{"compound": "bare Rh(111) surface", "system": "Cu atom (in C5H7CuO2; bonded to 2 O, and to 3 Rh of the surface) of the adsorbed product of the step Cu(acac)2 → Cu(acac)* + acac*, areal coverage of 1.01 per square nanometer", "method": "PBEsol ΔSCF on r2SCAN+rVV10 geometries", "remark": "its lab check passed, but had no case like this; its calibration, in a metal, may not carry over; the product may have lower forms; less sure for a transition metal in a compound", "EB(Cu 2p3/2) (EF = 0, calibrated to one experimental line) [eV]": 931.60}
{"compound": "bare Cu(111) surface", "system": "surface Cu atom (bonded to 9 Cu, and to O of the adsorbate; 0.1 Å above the adsorbate-free surface's top heavy atom; one of 2 alike) beside intact adsorbed Al(OMe)3, areal coverage of 1.14 per square nanometer", "method": "RPBE ΔSCF on r2SCAN+rVV10 geometries", "remark": "its lab check passed, but had no case like this", "EB(Cu 2p3/2) (EF = 0, calibrated to one experimental line) [eV]": 932.46, "copper 2p3/2 core-electron binding energy shift (ΔCEBE) from the same level in the substrate [eV]": -0.35}
{"compound": "clean Cu2O(111)", "system": "surface Cu atom (bonded to O, and to O of the adsorbate; 0.6 Å below the adsorbate-free surface's top heavy atom) beside intact adsorbed iPrOH, areal coverage of 0.81 per square nanometer", "method": "PBEsol ΔSCF on r2SCAN+rVV10 geometries", "remark": "its lab check passed, but had no case like this; another termination may be more stable; the surface is metastable, as it has a lower form; includes a rearrangement of the slab; its calibration, in a metal, may not carry over; less sure for a transition metal in a compound", "Cu 2p3/2 core ionization energy (relative to the vacuum level of the surface with no adsorbate, calibrated using one experimental peak) [eV]": 937.67}